formula	symmetry	functional	calculated energy band gap [eV]
Na$_3$Lu$_4$Ti$_2$O$_8$	No. 166	DFT (r2SCAN)	0.00